Relaxed structures from a DFT study of an extra F atom in amorphous Ti35Al15N50

They can include metastable forms, forms that only their symmetry keeps from distorting, and reference structures, such as a clean host or a free molecule. Many lattices were held, and may come from another functional. Learned potentials proposed many of the starting structures, and made any amorphous part.

A cell of the glass with one added F atom (18 Al, 1 F, 60 N and 42 Ti atoms), relaxed in r2SCAN:
121
Lattice="10.8072 0.0812 0.0306 0.0777 10.971 -0.2084 0.0383 -0.2111 11.323" pbc="T T T"
Ti 10.051 4.142 0.076
Ti 5.941 4.991 0.061
N 7.98 4.679 0.313
N 0.791 0.758 0.466
N 5.14 6.961 0.687
Al 3.253 7.493 0.731
Ti 9.447 1.285 0.795
N 7.343 1.785 0.892
Ti 5.418 2.293 0.863
Ti 9.357 9.287 1.024
N 3.301 9.389 0.993
Al 1.733 4.894 1.268
N 10.773 5.728 1.346
N 0.429 8.879 1.254
Al 1.617 10.384 1.374
Ti 4.618 10.656 1.48
Ti 8.876 6.455 1.683
N 5.551 4.171 1.828
N 9.778 2.903 1.905
Ti 6.148 8.289 1.902
Ti 7.692 3.567 1.967
N 2.742 6.258 2.227
N 4.252 1.565 2.341
N 8.045 8.298 2.264
N 9.228 0.048 2.416
Ti 0.699 7.385 2.444
Ti 4.769 5.888 2.494
N 1.758 3.737 2.755
Ti 10.371 4.338 2.945
N 5.924 10.064 2.908
Al 2.457 2.036 3.027
N 8.328 5.144 3.174
Ti 7.893 10.09 3.224
N 1.554 0.389 3.327
Ti 4.899 3.264 3.436
N 9.987 6.976 3.562
N 5.745 7.285 3.607
Ti 9.464 1.686 3.671
Al 2.509 5.052 3.867
Ti 8.014 7.201 4.056
Ti 5.126 0.654 4.207
N 1.37 8.275 4.177
Ti 0.5 10.196 4.176
N 4.33 4.957 4.295
N 3.554 2.214 4.609
N 10.157 3.369 4.629
Al 7.066 2.256 4.675
Ti 5.719 8.994 4.752
N 7.9 9.112 4.919
N 4.055 10.11 4.888
Ti 8.421 4.425 4.984
Al 0.304 6.937 5.037
N 9.796 0.37 5.176
Al 5.324 6.233 5.229
Ti 2.694 0.584 5.32
N 1.44 5.406 5.365
Ti 2.659 8.805 5.535
N 7.196 6.156 5.733
N 6.16 1.193 6.038
Al 0.251 4.047 6.011
N 1.309 10.426 5.951
Ti 8.138 -0.054 6.148
Ti 4.55 2.675 6.282
N 3.989 7.027 6.282
N 10.189 7.663 6.479
Ti 8.098 8.071 6.707
Al 2.755 5.65 6.805
N 5.968 8.977 6.809
Ti 4.88 -0.086 6.852
Ti 10.749 1.09 6.889
N 9.497 4.839 6.853
N 3.3 1.257 7.037
N 0.733 2.801 7.317
N 8.967 1.637 7.414
N 3.669 4.045 7.455
Ti 7.608 5.321 7.477
N 2.275 8.682 7.469
Ti 10.839 9.195 7.5
Ti 7.088 2.127 7.708
Al 4.335 8.259 7.675
N 8.655 9.748 7.739
Al 2.455 2.626 7.977
Ti 2.424 10.687 8.047
Ti 10.406 6.363 8.085
N 1.61 5.917 8.236
N 8.355 6.894 8.374
Ti 6.688 9.936 8.386
Ti 9.718 3.424 8.527
N 4.51 10.387 8.527
N 0.283 0.039 8.607
N 7.801 3.759 8.759
Al 5.024 4.265 8.855
Ti 9.056 0.499 9.114
Ti 2.045 7.859 9.231
N 10.792 8.155 9.268
N 6.995 0.903 9.377
N 2.815 1.653 9.529
N 6.182 5.697 9.457
N 4.108 7.897 9.499
Ti 8.784 8.505 9.548
Ti 4.775 1.269 9.583
N 10.226 5.15 9.752
Al 1.92 5.08 9.86
N 2.163 9.714 9.9
F 3.692 4.866 9.966
Ti 8.232 5.677 10.039
N 6.751 8.923 10.07
Al 5.684 7.339 10.189
Al 0.47 10.296 10.179
N 9.661 2.234 10.259
Al 3.955 9.663 10.258
Ti 7.606 2.632 10.409
N 5.47 3.102 10.4
N 9.343 10.264 10.681
Al 1.607 1.909 10.844
N 1.967 6.611 10.937
Ti 10.773 6.835 10.954
Ti 7.021 -0.139 11.105
N 1.466 3.698 11.055
N 8.817 7.293 11.203
N 4.955 0.2 11.254

A cell of the glass after its guest was taken out (18 Al, 60 N and 42 Ti atoms), relaxed in r2SCAN:
120
Lattice="10.8072 0.0812 0.0306 0.0777 10.971 -0.2084 0.0383 -0.2111 11.323" pbc="T T T"
Ti 10.026 4.113 0.1
Ti 5.945 4.997 0.062
N 7.985 4.683 0.315
N 0.754 0.699 0.448
N 5.155 6.95 0.679
Al 3.257 7.449 0.692
Ti 9.463 1.262 0.797
N 7.333 1.791 0.903
Ti 5.404 2.307 0.869
Ti 9.321 9.29 1.024
N 3.314 9.35 0.984
N 0.437 8.823 1.135
Al 1.771 4.951 1.165
N 10.783 5.737 1.345
Al 1.609 10.345 1.349
Ti 4.594 10.658 1.49
Ti 8.876 6.444 1.68
N 5.568 4.181 1.836
N 9.793 2.896 1.898
Ti 6.128 8.305 1.907
Ti 7.7 3.569 1.977
N 2.758 6.275 2.223
N 9.36 10.991 2.24
N 8.024 8.291 2.26
N 4.255 1.581 2.351
Ti 4.778 5.9 2.501
Ti 0.706 7.385 2.46
N 1.778 3.758 2.691
Ti 10.442 4.322 2.927
N 5.913 10.082 2.914
Al 2.459 2.048 3.018
N 8.353 5.14 3.174
Ti 7.891 10.098 3.221
N 1.562 0.388 3.306
Ti 4.897 3.278 3.441
N 9.985 7.003 3.572
N 5.738 7.303 3.616
Ti 9.49 1.693 3.667
Al 2.515 5.061 3.84
Ti 8.023 7.222 4.06
Ti 5.12 0.678 4.21
N 1.371 8.296 4.176
Ti 0.501 10.217 4.172
N 4.334 4.965 4.308
N 3.532 2.248 4.621
N 10.199 3.38 4.627
Al 7.079 2.264 4.67
Ti 5.719 9.014 4.747
N 7.903 9.139 4.919
N 4.053 10.13 4.901
Ti 8.458 4.426 4.969
Al 0.318 6.946 5.044
N 9.818 0.4 5.2
Al 5.332 6.248 5.233
Ti 2.693 0.611 5.334
N 1.463 5.41 5.354
Ti 2.655 8.826 5.538
N 7.211 6.167 5.721
N 6.142 1.221 6.03
Al 0.283 4.056 6.026
N 1.322 10.43 5.961
Ti 8.167 -0.033 6.167
Ti 4.541 2.692 6.311
N 4.002 7.028 6.297
N 10.184 7.675 6.483
Ti 8.067 8.089 6.7
Al 2.779 5.654 6.823
N 5.974 8.985 6.813
Ti 4.875 -0.073 6.857
Ti 10.775 1.079 6.908
N 9.514 4.845 6.855
N 3.305 1.279 7.058
N 8.986 1.664 7.429
N 0.754 2.817 7.351
Ti 7.634 5.323 7.458
N 2.266 8.672 7.473
Ti 0.1 9.12 7.455
N 3.686 4.077 7.601
Ti 7.064 2.105 7.698
Al 4.345 8.265 7.676
N 8.642 9.761 7.742
Al 2.47 2.641 8.043
Ti 10.362 6.404 8.05
Ti 2.445 10.699 8.086
N 1.557 5.939 8.178
N 8.352 6.898 8.377
Ti 6.673 9.951 8.394
Ti 9.659 3.314 8.458
N 4.511 10.376 8.534
N 0.274 0.012 8.625
Al 5.268 4.158 8.738
N 7.758 3.772 8.768
Ti 9.046 0.496 9.14
Ti 2.073 7.803 9.225
N 10.808 8.215 9.305
N 6.982 0.912 9.389
N 2.792 1.577 9.543
N 6.149 5.699 9.463
N 4.108 7.884 9.5
Ti 4.767 1.269 9.602
Ti 8.778 8.514 9.551
Al 1.435 5.03 9.773
N 10.272 5.173 9.764
N 2.177 9.682 9.907
Ti 8.291 5.684 10.039
N 6.739 8.926 10.064
Al 5.686 7.336 10.185
Al 0.448 10.174 10.173
N 9.647 2.232 10.251
Al 3.961 9.647 10.271
Ti 7.593 2.641 10.412
N 5.353 3.154 10.41
N 9.298 10.264 10.69
Al 1.56 1.847 10.827
N 2.032 6.43 10.888
N 1.466 3.643 11.015
Ti 7.014 -0.133 11.119
Ti 10.812 6.995 11.089
N 8.797 7.277 11.189
N 4.95 0.194 11.27

A cell of the glass after its guest was taken out (18 Al, 60 N and 42 Ti atoms), relaxed in r2SCAN:
120
Lattice="10.8072 0.0812 0.0306 0.0777 10.971 -0.2084 0.0383 -0.2111 11.323" pbc="T T T"
N 5.137 0.526 0.02
Ti 5.984 5.076 -0.003
Ti 9.997 4.087 0.111
N 8.057 4.785 0.322
N 0.931 0.935 0.463
N 5.196 6.97 0.666
Ti 9.444 1.347 0.779
N 7.401 1.896 0.909
Ti 5.506 2.357 0.926
N 3.287 9.771 0.872
Ti 9.361 9.371 1.115
Al 1.693 4.854 1.33
N 0.509 9.047 1.4
Al 1.678 10.541 1.4
N 10.768 5.619 1.543
Ti 4.684 10.753 1.459
Ti 9.026 6.466 1.706
N 5.581 4.233 1.843
N 9.774 2.902 1.931
Ti 7.729 3.671 1.982
Ti 6.085 8.257 1.968
N 7.997 8.274 2.232
N 2.678 6.122 2.307
N 9.111 0.108 2.377
N 4.272 1.623 2.364
Ti 4.626 5.916 2.434
Ti 0.914 7.392 2.401
N 1.709 3.626 2.777
Ti 10.444 4.214 3.026
N 5.857 10.031 2.954
Al 2.498 1.996 3.08
N 8.436 5.199 3.231
Ti 7.821 10.088 3.222
N 1.568 0.381 3.375
Ti 4.945 3.275 3.479
N 10.065 7.209 3.461
N 5.664 7.255 3.633
Ti 9.366 1.647 3.692
Al 2.484 4.956 3.876
Ti 8.167 7.233 4.067
N 1.508 8.163 4.139
Ti 0.53 10.082 4.128
Ti 5.075 0.623 4.272
N 4.296 4.895 4.26
N 3.538 2.161 4.671
N 10.071 3.294 4.707
Al 7.001 2.231 4.754
Ti 5.703 8.929 4.773
N 7.798 9.124 4.919
Ti 8.339 4.422 5.024
Al 0.343 6.924 4.96
N 4.052 10.092 4.955
N 9.772 0.258 5.091
Al 5.377 6.093 5.186
Ti 2.601 0.518 5.326
N 1.397 5.338 5.351
Ti 2.713 8.763 5.524
N 7.208 6.118 5.767
Al 0.189 4.034 6.033
N 1.236 10.217 6.009
Ti 8.114 -0.031 6.123
N 6.063 1.048 6.08
N 10.068 7.665 6.296
Ti 4.454 2.525 6.365
N 4.126 6.669 6.383
Ti 7.926 8.086 6.695
Ti 10.711 1.099 6.783
Al 2.779 5.459 6.814
Ti 4.841 10.752 6.773
N 9.425 4.849 6.852
N 5.93 8.899 6.906
N 3.159 1.106 7.141
N 8.914 1.584 7.334
N 0.651 2.807 7.346
Ti 10.545 9.335 7.276
N 2.847 8.674 7.41
N 3.593 3.894 7.578
Ti 7.545 5.379 7.63
Ti 7.048 2.026 7.682
Al 4.518 7.888 7.682
N 8.602 9.779 7.708
Ti 10.286 6.428 7.855
Ti 2.281 10.483 7.93
Al 2.338 2.523 8.009
N 1.529 5.888 8.139
N 8.408 6.97 8.369
Ti 6.684 9.975 8.43
N 0.279 0.129 8.536
Ti 9.614 3.365 8.46
N 7.664 3.669 8.6
Ti 1.993 7.713 8.846
N 4.399 10.445 8.765
N 10.785 8.173 8.889
Ti 9.065 0.532 9.097
N 7.016 0.911 9.405
Al 4.064 3.887 9.495
Ti 8.871 8.62 9.487
N 10.157 5.011 9.591
N 6.548 5.898 9.64
N 4.186 7.738 9.588
Ti 4.928 1.204 9.662
N 3.079 2.18 9.698
Al 1.182 5.171 9.838
N 1.889 9.464 9.874
N 6.921 9.022 10.138
Al 0.547 10.669 10.127
N 9.622 2.263 10.234
Ti 8.501 5.914 10.184
Al 5.917 7.494 10.281
Al 3.707 9.522 10.32
Ti 7.583 2.677 10.374
N 5.53 3.135 10.445
N 9.532 10.289 10.681
N 1.817 6.646 10.824
Ti 0.446 7.979 10.841
Al 3.66 6.391 10.854
Al 1.812 2.099 10.971
N 1.347 3.807 11.078
Ti 7.135 -0.058 11.159
N 9.295 7.44 11.201

A cell of the glass after its guest was taken out (18 Al, 60 N and 42 Ti atoms), relaxed in r2SCAN:
120
Lattice="10.8072 0.0812 0.0306 0.0777 10.971 -0.2084 0.0383 -0.2111 11.323" pbc="T T T"
N 9.204 7.548 -0.098
Ti 9.893 3.974 0.047
Ti 5.731 4.965 0.019
Al 3.498 6.975 -0.024
N 7.944 4.72 0.284
N 3.808 5.189 0.418
N 0.787 0.962 0.542
N 5.383 7.147 0.68
Ti 9.337 1.316 0.814
N 7.294 1.826 0.914
Ti 5.399 2.31 0.882
N 3.197 9.664 1.018
Ti 9.242 9.431 1.146
Al 2.22 4.839 1.248
Al 1.591 10.6 1.438
N 0.4 9.132 1.47
Ti 4.626 10.706 1.506
Ti 9.085 6.496 1.716
N 9.756 2.937 1.897
N 5.718 4.152 1.905
Ti 6.229 8.355 1.938
Ti 7.716 3.626 1.952
Ti 4.694 5.887 2.336
N 9.155 0.138 2.438
N 4.245 1.607 2.385
Ti 1.288 7.569 2.366
N 8.182 8.209 2.369
N 2.744 6.313 2.496
N 1.791 3.767 2.758
Ti 10.492 4.317 2.984
N 10.75 6.416 2.96
N 5.912 10.083 2.985
Al 2.483 2.082 3.096
N 8.423 5.292 3.235
Ti 7.898 10.135 3.347
N 1.501 0.513 3.401
Ti 4.948 3.279 3.476
N 5.693 7.299 3.622
Ti 9.398 1.724 3.651
Al 2.512 5.061 3.945
Ti 7.685 7.13 4.025
Ti 0.439 10.197 4.097
N 4.34 4.939 4.236
N 1.293 8.308 4.177
Ti 5.067 0.657 4.274
N 10.137 3.364 4.632
N 3.545 2.23 4.683
Al 7.023 2.249 4.742
Al 0.326 6.825 4.835
Ti 5.634 8.998 4.776
N 3.979 10.145 4.935
Ti 8.374 4.448 4.988
N 7.754 9.028 4.955
N 9.66 0.245 5.091
Al 5.267 6.161 5.248
Ti 2.589 0.612 5.361
N 1.442 5.356 5.454
Ti 2.601 8.859 5.554
N 7.118 6.079 5.762
Al 0.217 4.021 6.035
N 1.19 10.358 5.962
Ti 8.113 10.891 5.97
N 6.046 1.124 6.07
N 10.044 7.556 6.232
Ti 4.459 2.615 6.407
N 4.018 6.804 6.428
Ti 7.961 8.01 6.683
Ti 4.827 10.825 6.74
Ti 10.668 1.091 6.807
N 9.412 4.785 6.834
Al 2.724 5.545 6.94
N 5.86 8.925 6.87
N 3.178 1.221 7.137
N 0.664 2.777 7.334
Ti 10.565 9.271 7.288
N 8.876 1.593 7.352
N 2.517 8.688 7.447
Ti 7.524 5.288 7.555
Ti 6.957 2.001 7.699
N 3.617 3.989 7.656
Al 4.337 8.098 7.732
N 8.564 9.705 7.705
Ti 10.255 6.37 7.9
Ti 2.279 10.637 8.032
Al 2.354 2.617 8.107
N 1.516 5.894 8.331
Ti 9.544 3.293 8.422
N 8.319 6.872 8.39
Ti 6.625 9.928 8.405
N 0.197 0.067 8.529
N 7.615 3.663 8.691
Al 5.226 4.101 8.749
N 4.367 10.318 8.669
N 10.724 8.153 8.918
Ti 1.928 7.764 8.983
Ti 8.985 0.432 9.06
N 6.928 0.857 9.408
N 6.127 5.697 9.436
Ti 8.797 8.531 9.477
Ti 4.686 1.208 9.63
N 10.097 4.967 9.622
N 2.708 1.668 9.667
N 4.008 7.777 9.704
Al 1.094 5.238 10.017
N 1.84 9.535 9.982
N 6.831 8.907 10.056
N 9.55 2.198 10.235
Ti 8.425 5.801 10.162
Al 5.791 7.387 10.175
Al 0.489 10.744 10.151
Ti 7.513 2.592 10.382
N 5.381 3.056 10.383
Al 3.68 9.629 10.4
N 9.463 10.246 10.666
Ti 0.31 8.096 10.927
Al 1.657 2.119 11.04
N 1.637 6.702 11.129
Ti 7.001 -0.154 11.158
N 1.208 3.855 11.239
N 4.972 0.204 11.292

A cell of the glass with one added F atom (18 Al, 1 F, 60 N and 42 Ti atoms), relaxed in r2SCAN:
121
Lattice="10.8072 0.0812 0.0306 0.0777 10.971 -0.2084 0.0383 -0.2111 11.323" pbc="T T T"
N 9.209 7.591 -0.106
Al 3.454 6.976 0.049
N 5.006 0.468 0.067
Ti 9.834 4.032 0.078
N 1.044 4.164 0.064
Ti 5.715 5.011 0.168
N 7.88 4.799 0.304
N 0.782 0.993 0.5
Ti 9.338 1.377 0.81
N 5.307 7.108 0.802
N 7.312 1.909 0.953
Ti 5.424 2.333 0.979
N 3.165 9.74 0.987
Al 2.377 4.787 1.178
Ti 9.243 9.508 1.166
Al 1.577 10.66 1.435
N 0.397 9.182 1.469
Ti 4.631 10.713 1.556
Ti 9.122 6.565 1.692
N 9.734 2.978 1.905
N 5.554 4.229 1.926
Ti 6.3 8.439 1.938
Ti 7.693 3.699 1.978
N 2.909 6.284 2.264
Ti 1.333 7.6 2.252
N 9.11 0.212 2.42
N 8.26 8.286 2.4
N 4.288 1.612 2.48
Ti 4.844 6.03 2.627
N 1.936 3.769 2.727
Ti 10.529 4.351 2.933
N 10.841 6.42 2.875
N 5.945 10.113 3.032
Al 2.529 2.079 3.151
N 8.471 5.36 3.226
N 1.502 0.531 3.4
Ti 7.944 10.188 3.424
Ti 4.946 3.3 3.561
N 5.814 7.407 3.585
Ti 9.362 1.783 3.668
Al 2.569 5.097 3.908
Ti 7.736 7.187 4.049
N 1.377 8.277 4.083
Ti 0.426 10.189 4.08
Ti 5.084 0.669 4.34
N 4.368 5.029 4.309
N 10.186 3.416 4.588
N 3.53 2.237 4.778
Al 6.966 2.307 4.848
Al 0.371 6.84 4.783
Ti 5.647 8.946 4.816
Ti 8.383 4.472 4.931
N 9.601 0.244 5.044
N 7.717 9.071 5.013
N 3.981 10.127 4.963
Ti 2.54 0.591 5.364
N 1.517 5.388 5.446
Ti 2.542 8.89 5.535
Al 5.485 5.45 5.739
N 7.26 6.201 5.728
Al 0.261 4.042 6
N 1.141 10.273 5.985
Ti 7.985 -0.004 6.228
N 6.021 1.038 6.189
N 6.357 3.731 6.22
N 10.085 7.596 6.183
Ti 4.464 2.529 6.48
Ti 7.864 8.04 6.717
Ti 10.616 1.068 6.76
N 9.48 4.806 6.803
N 4.357 6.339 6.833
Ti 4.747 10.737 6.807
N 5.834 8.886 6.95
Al 2.775 5.421 7.048
N 3.067 1.078 7.201
Ti 10.449 9.3 7.245
N 8.803 1.658 7.346
N 0.587 2.772 7.314
Ti 7.7 5.226 7.415
N 2.745 8.543 7.392
Ti 6.963 2.219 7.685
N 8.507 9.757 7.737
N 3.496 3.804 7.754
Al 4.445 7.859 7.77
Ti 10.309 6.437 7.873
Ti 2.188 10.443 7.923
Al 2.225 2.459 8.078
N 1.524 5.889 8.364
N 8.305 6.855 8.378
N 0.159 0.111 8.499
Ti 9.617 3.311 8.468
Ti 6.598 9.96 8.464
N 7.677 3.863 8.784
N 4.316 10.441 8.77
N 10.728 8.173 8.871
Ti 1.952 7.764 8.975
Ti 8.935 0.52 9.082
N 6.913 0.921 9.411
Ti 8.792 8.548 9.454
N 10.132 5.01 9.624
Ti 4.875 1.191 9.708
Al 3.847 3.753 9.654
N 2.83 2.15 9.828
F 6.272 6.085 9.79
N 4.042 7.825 9.78
N 1.806 9.574 9.896
Al 1.104 5.305 10.099
Ti 8.483 5.81 10.129
N 6.887 8.988 10.127
N 9.545 2.248 10.245
Al 0.38 -0.187 10.319
Ti 7.47 2.706 10.395
Al 3.613 9.669 10.403
N 5.425 3.09 10.462
Al 5.74 7.653 10.462
N 9.47 10.281 10.66
Ti 0.277 8.183 10.887
Al 1.562 2.229 11.087
N 3.639 4.94 11.05
N 1.607 6.837 11.13
Ti 7.044 -0.073 11.216

A cell of the glass after its guest was taken out (18 Al, 60 N and 42 Ti atoms), relaxed in r2SCAN:
120
Lattice="10.8072 0.0812 0.0306 0.0777 10.971 -0.2084 0.0383 -0.2111 11.323" pbc="T T T"
N 9.216 7.598 -0.083
Al 3.492 6.973 -0.028
N 5.013 0.478 0.068
Ti 9.834 4.042 0.065
N 1.043 4.164 0.055
Ti 5.758 5.048 0.133
N 7.883 4.781 0.296
N 0.794 0.989 0.5
Ti 9.341 1.38 0.81
N 5.283 7.11 0.803
N 7.313 1.91 0.961
Ti 5.429 2.342 0.972
N 3.186 9.733 0.977
Al 2.372 4.801 1.171
Ti 9.266 9.516 1.174
Al 1.595 10.653 1.431
N 0.416 9.171 1.455
Ti 4.629 10.732 1.554
Ti 9.127 6.582 1.72
N 9.729 2.988 1.908
N 5.571 4.252 1.913
Ti 6.281 8.439 1.904
Ti 7.688 3.71 1.977
N 2.885 6.274 2.294
Ti 1.345 7.597 2.278
N 9.123 0.213 2.434
N 8.245 8.304 2.399
N 4.289 1.631 2.473
Ti 4.836 6.039 2.595
N 1.914 3.77 2.722
Ti 10.533 4.349 2.94
N 10.831 6.427 2.889
N 5.934 10.117 3.021
Al 2.529 2.087 3.148
N 8.448 5.364 3.226
N 1.512 0.529 3.4
Ti 7.922 10.186 3.406
Ti 4.956 3.312 3.554
N 5.811 7.411 3.571
Ti 9.353 1.783 3.683
Al 2.562 5.095 3.907
Ti 7.722 7.198 4.047
N 1.364 8.285 4.096
Ti 0.43 10.207 4.099
Ti 5.079 0.675 4.335
N 4.363 5.03 4.295
N 10.165 3.436 4.597
N 3.531 2.244 4.774
Al 6.965 2.305 4.848
Al 0.358 6.846 4.802
Ti 5.637 8.947 4.806
Ti 8.36 4.484 4.942
N 7.706 9.085 5.004
N 3.979 10.133 4.963
N 9.613 0.269 5.065
Ti 2.543 0.601 5.369
N 1.505 5.388 5.445
Ti 2.546 8.892 5.539
Al 5.477 5.456 5.717
N 7.253 6.21 5.732
Al 0.24 4.054 6.014
N 1.149 10.276 6.001
Ti 7.987 -0.01 6.225
N 6.024 1.037 6.175
N 6.349 3.735 6.196
N 10.063 7.599 6.195
Ti 4.468 2.542 6.475
Ti 7.868 8.046 6.72
Ti 10.619 1.08 6.789
N 9.448 4.815 6.828
N 4.348 6.337 6.813
Ti 4.757 10.738 6.805
N 5.835 8.888 6.945
Al 2.766 5.418 7.038
N 3.079 1.08 7.206
N 0.586 2.773 7.314
Ti 10.452 9.283 7.26
N 8.803 1.646 7.356
Ti 7.643 5.243 7.441
N 2.758 8.541 7.39
Ti 6.959 2.198 7.688
N 3.498 3.807 7.747
N 8.508 9.758 7.74
Al 4.46 7.842 7.773
Ti 10.271 6.408 7.919
Ti 2.203 10.438 7.931
Al 2.228 2.463 8.078
N 1.51 5.88 8.353
N 8.238 6.875 8.409
N 0.171 0.112 8.516
Ti 9.587 3.357 8.485
Ti 6.585 9.949 8.486
N 7.64 3.836 8.768
N 4.334 10.432 8.769
N 10.717 8.172 8.886
Ti 1.952 7.75 8.957
Ti 8.943 0.519 9.093
N 6.914 0.914 9.416
Ti 8.782 8.573 9.479
Al 3.865 3.76 9.649
N 10.106 5.021 9.627
Ti 4.87 1.191 9.71
N 4.111 7.78 9.745
N 2.84 2.155 9.826
N 1.838 9.551 9.894
Al 1.094 5.299 10.087
Al 0.48 10.762 10.12
N 9.541 2.256 10.248
Ti 8.415 5.866 10.173
N 6.852 8.986 10.154
Ti 7.471 2.69 10.393
Al 5.893 7.423 10.362
Al 3.67 9.618 10.392
N 5.441 3.098 10.454
N 9.479 10.282 10.669
Ti 0.295 8.162 10.89
Al 1.569 2.229 11.084
N 3.647 4.93 11.053
N 1.636 6.829 11.103
Ti 7.048 -0.081 11.216

A cell of the glass after its guest was taken out (18 Al, 60 N and 42 Ti atoms), relaxed in r2SCAN:
120
Lattice="10.8072 0.0812 0.0306 0.0777 10.971 -0.2084 0.0383 -0.2111 11.323" pbc="T T T"
N 1.579 7.005 -0.086
Ti 9.832 3.989 0.034
Ti 5.815 5 -0.024
Al 3.5 6.923 -0.012
N 9.202 7.575 -0.048
N 1.031 4.117 0.076
N 7.897 4.693 0.257
N 0.836 0.995 0.508
N 5.344 7.046 0.713
Ti 9.327 1.344 0.823
N 7.315 1.863 0.873
Ti 5.412 2.303 0.912
N 3.211 9.671 1.046
Al 2.361 4.759 1.187
Ti 9.251 9.46 1.177
Al 1.625 10.637 1.433
Ti 4.664 10.688 1.534
N 0.411 9.186 1.577
N 5.57 4.189 1.836
Ti 9.136 6.566 1.762
N 9.708 2.961 1.919
Ti 6.261 8.344 1.945
Ti 7.67 3.679 1.975
N 2.935 6.222 2.305
Ti 1.381 7.566 2.252
N 9.099 0.197 2.428
N 4.28 1.583 2.419
N 8.245 8.237 2.436
Ti 4.86 5.949 2.52
N 1.912 3.743 2.742
N 10.852 6.422 2.901
Ti 10.457 4.34 2.987
N 5.954 10.079 3.008
Al 2.533 2.064 3.133
N 8.454 5.329 3.305
N 1.54 0.506 3.406
Ti 7.929 10.127 3.364
Ti 4.934 3.292 3.488
Ti 9.359 1.737 3.69
N 5.711 7.335 3.711
Al 2.575 5.047 3.921
Ti 0.506 10.144 4.034
Ti 7.709 7.146 4.069
N 1.453 8.25 4.126
Ti 5.11 0.671 4.296
N 4.391 4.959 4.353
N 10.103 3.399 4.627
N 3.581 2.235 4.737
Al 0.398 6.832 4.801
Ti 5.673 9.012 4.816
Al 6.997 2.312 4.853
N 4.014 10.157 4.939
N 9.713 0.229 5.045
N 7.764 9.037 5.001
Ti 8.305 4.495 5.09
Ti 2.631 0.608 5.396
N 1.473 5.345 5.439
Al 5.275 6.214 5.376
Ti 2.66 8.812 5.544
N 7.135 6.184 5.869
N 1.228 10.357 5.902
Al 0.203 4.031 6.009
Ti 8.195 10.85 5.98
N 6.134 0.974 6.053
N 10.097 7.533 6.207
Ti 4.564 2.72 6.418
N 6.575 3.566 6.494
N 3.968 6.899 6.485
Ti 8.081 7.94 6.698
Ti 10.673 1.028 6.777
Ti 4.844 10.838 6.774
N 9.388 4.74 6.905
N 5.838 8.958 6.894
Al 2.721 5.558 6.977
N 3.183 1.182 7.171
N 0.615 2.752 7.285
Ti 10.696 9.166 7.312
N 8.88 1.571 7.356
N 2.244 8.594 7.434
Ti 6.99 1.986 7.634
N 3.558 3.956 7.668
Ti 7.302 5.196 7.695
N 8.642 9.69 7.705
Al 4.287 8.202 7.806
Al 2.289 2.557 7.998
Ti 10.232 6.245 7.975
Ti 2.294 10.503 7.98
Ti 9.653 3.321 8.429
N 1.556 5.855 8.42
N 8.394 6.86 8.4
Ti 6.71 9.906 8.394
N 0.251 0.077 8.515
N 4.275 10.294 8.687
N 10.728 8.113 8.985
Ti 8.995 0.48 9.099
Ti 1.9 7.715 9.062
N 6.955 0.82 9.409
N 6.388 5.753 9.498
Ti 8.838 8.553 9.478
Ti 4.89 1.145 9.622
Al 3.907 3.79 9.593
N 10.129 4.971 9.63
N 2.854 2.184 9.741
N 4.032 7.779 9.734
N 1.858 9.553 9.991
Al 1.125 5.269 10.142
N 6.858 8.914 10.069
Al 0.51 10.76 10.138
N 9.541 2.217 10.214
Ti 8.429 5.851 10.184
Al 5.828 7.387 10.211
Ti 7.481 2.609 10.363
N 5.469 3.029 10.353
Al 3.682 9.616 10.438
N 9.512 10.257 10.673
Al 1.608 2.216 11.039
N 3.617 4.88 11.043
Ti 0.291 8.175 10.987
Ti 7.098 10.799 10.966
N 5.002 0.182 11.314
